DFT results

zinc metaborate (C2/c)
functional: r²SCAN
mean Zn Bader volume: 8.9 Å3
mean B Bader volume: 1.2 Å3
mean O Bader volume: 11.2 Å3

C₇H₁₁N₃O₂S (P1̄)
functional: r2SCAN+rVV10
mean C Bader volume: 8.4 Å3
mean H Bader volume: 5.1 Å3
mean O Bader volume: 14.9 Å3
mean N Bader volume: 14.5 Å3
mean S Bader volume: 25.2 Å3

Li₂Mn(CO₃)(PO₄) (P2₁/m)
functional: r2SCAN+U
mean Li Bader volume: 3.5 Å3
mean Mn Bader volume: 8.1 Å3
mean C Bader volume: 3.4 Å3
mean P Bader volume: 2.7 Å3
mean O Bader volume: 15.7 Å3

SrMg₈Zn₄ (I4/mmm)
functional: r²SCAN
mean Sr Bader volume: 21.2 Å3
mean Mg Bader volume: 10.9 Å3
mean Zn Bader volume: 38.4 Å3

C16H11ClO2 (P-1)
functional: r2SCAN+rVV10
mean C Bader volume: 10.0 Å3
mean H Bader volume: 6.4 Å3
mean O Bader volume: 15.2 Å3
mean Cl Bader volume: 30.4 Å3

Y₃Co₈Ga (R3m)
functional: r²SCAN
mean Y Bader volume: 14.1 Å3
mean Co Bader volume: 14.8 Å3
mean Ga Bader volume: 16.9 Å3

FeRhPdCu (F4̄3m)
functional: r²SCAN
mean Fe Bader volume: 10.2 Å3
mean Rh Bader volume: 16.1 Å3
mean Pd Bader volume: 15.8 Å3
mean Cu Bader volume: 10.8 Å3

Sr₂Pd₃CuSi₄ (P4̄m2)
functional: r²SCAN
mean Sr Bader volume: 17.2 Å3
mean Pd Bader volume: 21.6 Å3
mean Cu Bader volume: 15.4 Å3
mean Si Bader volume: 17.0 Å3